Calculated properties

Within r2SCAN-D4//ωB97X-D3(BJ), cleavage of the Ni(CO)(PH3)–CO bond in gas-phase Ni(CO)2(PH3) (remark: not checked against measurements) is found to have a BDE(0 K) of 1.90 eV. Within ωB97M-V/SMD//B3LYP-D4 with 12 explicit outer waters, the aqueous half-reaction [Co(H2PO4)(H2O)5]²⁺ + e⁻ ⇌ [Co(H2PO4)(H2O)5]⁺ (ligand, in any protonation state: phosphate) (remark: the method's mean absolute error on like measurements is 0.19 V; a structure keeps a stray imaginary mode) is found to have a standard half-cell reduction potential versus SHE of 1.79 V. Cl incorporated on the P sublattice (Cl_P) in B3 AlP (charge state +2, free-carrier scattering neglected) was studied in r2SCAN + T-matrix and Boltzmann transport (remark: this method missed its lab check on dopants that give free carriers; the defect's scattering is probably a little low), where its defect concentration for a 10% reduction in lattice thermal conductivity at 300 K equals 4.4e+18 per cm³ and its defect concentration for a 50% reduction in lattice thermal conductivity at 300 K equals 9.2e+19 per cm³. the short-circuited CoSi2/o-Hf0.5Zr0.5O2/CoSi2 heterostructure (polar Pca2_1 phase, Co-terminated electrodes, all layers (001)-oriented) (8 cation planes thick, ordered alloy, fluorite-type CoSi2 strained to fit the film, abrupt single-domain model, polarization counted from cubic fluorite, polarized from bottom to top, with one O moved from the film's outermost layer into the electrode at the bottom interface, one per 53 Å², neutral cell) was studied in LDA on r2SCAN+rVV10 geometries (remark: not checked against measurements; the electrode is strained by up to 5.1%; an unfinished lab check has two electrodes in the wrong order), where its net energy of relocating that O atom into the electrode equals 2.39 eV. Within HSE06 ΔSCF on r2SCAN geometries, an O atom (of a hydroxyl; neighbours Ga at 1.89 Å (which has 4 O), Zn at 2.16 Å (3 O), In at 2.50 Å (6 O); H at 0.966 Å; 0.97 Å from the defect) at interstitial H (charge -1; as a hydroxyl; nearest metals Ga at 2.5 Å, Zn at 2.8 Å, In at 2.9 Å, Ga at 3.0 Å and Zn at 3.3 Å) in amorphous In-Ga-Zn-O (In:Ga:Zn = 1:1:2) (remark: a learned potential made the glass; metals trap two of the electrons, and in HSE06 such forms are almost never as stable as charge +1; includes a lasting rearrangement of the glass; without the cell's charged background, about 0.2 eV higher per unit of positive charge) is found to have a core-electron binding energy shift ΔCEBE of O 1s from the O mean in the defect-free film of 1.62 eV. barium-doped ZrO2 in the polar Pca2_1 phase, Ba on 3.12% of cation sites with compensating V_O on 1.56% of O sites ((001) film, -1% biaxial strain, Zr31BaO63 SQS cell, single domain, axis 1 = long axis, axis 3 ∥ P (fluorite reference)) was studied in r2SCAN meta-GGA (remark: not checked against measurements), where its 33 component of the piezoelectric stress tensor e equals -1.11 C m⁻², its 31 component of the piezoelectric stress tensor e equals -1.38 C m⁻², its 32 component of the piezoelectric stress tensor e equals -1.99 C m⁻², its 15 component of the piezoelectric stress tensor e equals -0.20 C m⁻² and its 24 component of the piezoelectric stress tensor e equals 0.70 C m⁻². Within r2SCAN meta-GGA, an In atom (bonded to 5 O; 2.14 Å from the defect) at an O vacancy (charge +2; the missing O was bonded to 4 In; nearest metals In at 2.1 Å, In at 2.4 Å, In at 2.6 Å, In at 2.6 Å and Zn at 3.4 Å) in amorphous In-Ga-Zn-O (In:Ga:Zn = 10:1:1) (remark: not checked against measurements; a learned potential made the glass; without the cell's charged background, about 0.2 eV higher per unit of positive charge; with the core hole its sign may differ) is found to have an In 1s binding energy shift in the initial-state approximation, relative to the In mean in the pristine film of 0.55 eV and an initial-state ΔBE(In 1s) vs. the same atom without the defect of 0.36 eV. Within r2SCAN meta-GGA, a Zn atom (bonded to 4 O; 2.48 Å from the defect) at interstitial H (charge +1; as a hydroxyl; nearest metals Zn at 2.4 Å, Zn at 2.5 Å, Ga at 2.6 Å, In at 2.8 Å and Zn at 2.8 Å) in amorphous InGaZnO4 quenched at 270 K/ps (remark: not checked against measurements; a learned potential made the glass; includes a lasting rearrangement of the glass; without the cell's charged background, about 0.2 eV higher per unit of positive charge; with the core hole its sign may differ) is found to have a Zn 1s binding energy shift in the initial-state approximation, relative to the Zn mean in the pristine film of -0.21 eV and an initial-state ΔBE(Zn 1s) vs. the same atom without the defect of 0.06 eV. Within scalar-relativistic r2SCAN, the Se–Pt pair (neutral atoms, isolated) (lowest electronic state found, relative to the separated-atom limit) (remark: not checked against measurements) is found to have a pair interaction energy at an interatomic distance of 0.35 Å of 9075.9 eV, a pair interaction energy at an interatomic distance of 0.4 Å of 6233.4 eV, a pair interaction energy at an interatomic distance of 0.45 Å of 4399.4 eV, a pair interaction energy at an interatomic distance of 0.5 Å of 3138.0 eV, a pair interaction energy at an interatomic distance of 0.6 Å of 1644.0 eV and a pair interaction energy at an interatomic distance of 0.7 Å of 926.7 eV. Within B2GP-PLYP-D3(BJ)//ωB97X-D3(BJ), the gas-phase dissociative ionization e⁻ + Nb(O)Me → NbO⁺ + CH3 + 2 e⁻ (remark: not checked against measurements) is found to have a minimum energy thermochemically required for the reaction at 0 K of 9.67 eV. Within r2SCAN with semicore states, an O atom (bonded to 3 Ga at 1.82 to 2.08 Å) in a-InGaO (In:Ga = 1:5) (defect-free, melt-quenched sample 2) (remark: such values missed their lab check; a learned potential made the glass) is found to have a ¹⁷O quadrupolar coupling constant C_Q of -4.48 MHz. Within r2SCAN-D4//ωB97X-D3(BJ), the gas-phase ion-pair formation e⁻ + Hf(EtCp)(NMe2) → Hf(EtCp)⁺ + NMe2⁻ + e⁻ (remark: not checked against measurements; a ground state's spin is unsure) is found to have a minimum energy thermochemically required for the reaction at 0 K of 9.09 eV. the Ti–Bi pair (neutral atoms, isolated) (lowest electronic state found, relative to the separated-atom limit) was studied in scalar-relativistic ωB97M-V (remark: not checked against measurements; lacks spin-orbit coupling, which matters here), where its pair interaction energy at an interatomic distance of 1.8 Å equals 7.698 eV, its pair interaction energy at an interatomic distance of 2 Å equals 2.430 eV, its pair interaction energy at an interatomic distance of 2.2 Å equals 0.106 eV and its pair interaction energy at an interatomic distance of 2.4 Å equals -0.854 eV. An O atom (neighbours Ga at 1.81 Å (which has 4 O), Zn at 1.93 Å (3 O), Zn at 2.00 Å (5 O); 2.7 Å from the defect) at interstitial H (charge 0; as H on metal; nearest metals Zn at 1.6 Å, Zn at 1.7 Å, Zn at 2.6 Å, Zn at 2.7 Å and Ga at 3.3 Å) in amorphous Ga-Zn oxide (Ga:Zn = 1:5) was studied in r2SCAN meta-GGA (remark: a learned potential made the glass; the structure isn't a minimum in HSE06; this form is never the stable one in HSE06), where its isotropic component of the ¹⁷O hyperfine tensor equals -15.2 MHz, its principal ¹⁷O HFCC (smallest in magnitude) equals 0.7 MHz, its ¹⁷O hyperfine principal value (intermediate in magnitude) equals 0.9 MHz and its largest-magnitude principal value of the ¹⁷O hyperfine tensor equals -47.1 MHz. a vacuum-separated HfO2 (101) slab containing 8 cation planes and constructed from the non-centrosymmetric orthorhombic structure (space group Pca2_1) (spontaneous polarization along c, positive termination takes up 1 OH⁻ and negative termination 1 H⁺, both per 36 Å²) was studied in r2SCAN+rVV10 (remark: not checked against measurements), where its mean metal–ligand bond distance ⟨d⟩ in metal layer 7 numbered from the positive polar face equals 2.124 Å and its mean metal–ligand bond distance ⟨d⟩ in metal layer 8 numbered from the positive polar face equals 2.065 Å. Within HSE06 ΔSCF on r2SCAN geometries, a Zn atom (neighbours O at 1.93, 2.03, 2.05 and 2.14 Å; H at 1.79 Å; nearest metal Zn at 2.88 Å; 1.79 Å from the defect) at interstitial H (charge -1; as H on metal; nearest metals Zn at 1.8 Å, In at 1.8 Å, Zn at 3.0 Å, Ga at 3.0 Å and In at 3.0 Å) in amorphous In-Ga-Zn-O (In:Ga:Zn = 2:1:2) (remark: not checked against measurements; a learned potential made the glass; usually not the lowest form at this charge; includes a lasting rearrangement of the glass; without the cell's charged background, about 0.2 eV higher per unit of positive charge) is found to have a core-electron binding energy shift ΔCEBE of Zn 2p from the Zn mean in the defect-free film of -0.08 eV. Within r2SCAN meta-GGA, oxygen vacancy in amorphous Ga–Zn–O (Ga:Zn = 1:1) (162-atom supercell, sample 8, EF at the CBM, referenced to ½O2) (remark: a learned potential made the glass; not checked against measurements) is found to have a formation energy of the energetically most favourable site, charge +2 of 2.35 eV and a formation energy of the energetically most favourable site, charge 0 of 3.15 eV. the gas-phase dissociative ionization e⁻ + Zr(NH2)(NMe2)2 → Zr(NMe2)2⁺ + NH2 + 2 e⁻ was studied in PBE0-D3(BJ)//ωB97X-D3(BJ) (remark: not checked against measurements), where its minimum energy thermochemically required for the reaction at 0 K equals 9.79 eV. Within transition-state theory on r2SCAN+rVV10, the reaction Si-N + HF → Si-F + H-N of one molecule with one Si-N bond in hydrogenated amorphous silicon nitride (SiN:H) with 20% H (modelled as Si44N62H26) (at one 1.8 Å bond picked as typical, with the attacked Si bonded to 4 N, and the leaving N to 3 Si at angles of 113° and 140° to the bond) (remark: not checked against measurements; the glass is a bond-switching model; may be several orders of magnitude too high; the attacked bond doesn't fully break; a higher saddle may lie on the way; no tunnelling or back reaction) is found to have a common logarithm of the rate constant in s⁻¹ at T = 25 °C, given a molecule neighboring the bond of -8.0 and a log10 of the reaction rate per bond in s⁻¹ at 25 °C, in equilibrium with the gas at 1 bar of -11.3. Within r2SCAN meta-GGA, a freestanding 1.33 nm (111) film of Ir (No. 225) (6 monolayers) (remark: not checked against measurements) is found to have an E − E_bulk per atom at 0 K of 0.336 eV/atom and an excess energy normalized by the nominal surface area at 0 K of 2.51 J m⁻². Within r2SCAN with spin–orbit coupling + Boltzmann transport with a constant relaxation time, SrAl2 (No. 74) (DFT-r2SCAN optimised structure, a0 < c0 < b0) (remark: the same calculation in r2SCAN missed its lab check on Hall coefficients for a constant mean free path; a component's sign depends on the scattering that is assumed; so anisotropic that a polycrystal's value can lie far from the mean) is found to have an ordinary low-field Hall coefficient RH for B ∥ a at 295 K (negative for electrons) of 6.70 ×10⁻¹⁰ m³/C, an ordinary low-field Hall coefficient RH for B ∥ b at 295 K (negative for electrons) of 21.9 ×10⁻¹⁰ m³/C, an ordinary Hall coefficient R0 in the low-field limit (T = 295 K, H ∥ c, negative for electrons) of 9.17 ×10⁻¹⁰ m³/C and a 295 K ordinary Hall coeff. (low field, avg. over directions, − for electrons, + for holes) of 12.6 ×10⁻¹⁰ m³/C. As measured, Ni2Si (Pnma) has a work function of 4.94 eV. The (001) surface plane of Ni2Si (No. 62) (outer planes as cut: Si/Ni/Ni/Si at depths of 0.0/0.6/1.3/1.9 Å, axes: 5.0 × 3.7 × 7.0 Å) was studied in rev-vdW-DF2 (remark: not checked against measurements), where its work function Φ equals 5.09 eV. Within r2SCAN+rVV10, a surface Ru atom (bonded to O and 9 Ru, and to N of the adsorbate; 1.1 Å below the adsorbate-free surface's top heavy atom) beside the adsorbed product of the step SiMe3(NMe2) → SiMe3* + NMe2* on (0001) face of ruthenium with 25% of its hcp hollows filled by oxygen in a 2×2 superstructure (adsorbed at an areal density of 0.99/nm²) (remark: the product may have lower forms) is found to have a ruthenium–oxygen bond length of 2.03 Å, a Ru-Ru bond length (min) of 2.54 Å, a longest Ru–Ru bond of 2.86 Å and a distance from surface Ru to the bonded N atom of the adsorbate of 2.13 Å. Within BEEF-vdW + harmonic transition-state theory on rescaled rev-vdW-DF2 geometries and vibrations, inward diffusion of H at the Rh(111) surface (the most weakly bound atom of an adsorbed layer of 10.6 H atoms/nm² (6 per cell), with the others left on the surface, from its most stable site on the surface to that up to 2.15 Å deep, no tunneling) (remark: not checked against measurements) is found to have a log₁₀ rate constant (s⁻¹) at 200 °C of 4.6, a log₁₀ rate constant (s⁻¹) at 300 °C of 6.1 and a log₁₀ rate constant (s⁻¹) at 400 °C of 7.1.